Simulation summary

Zn5S3Se2 (R3m), at 2 GPa / PBEsol+D3(BJ) / mean atomic volume: 19.4 Å³/atom
NbZrTi2O8 (I-4m2) / PBE (remark: doubtful: it includes the strain energy of another functional's geometry) / heat of formation: -2.90 eV per atom
TiSiC2 (P63mc), sheared by +1.12% between the [1-100] and [0001] axes / GLLB-SC / computed minimum vertical band gap: 2.000 eV
antifluorite Be2Si / r2SCAN / mean atomic volume: 12.3 Å³/atom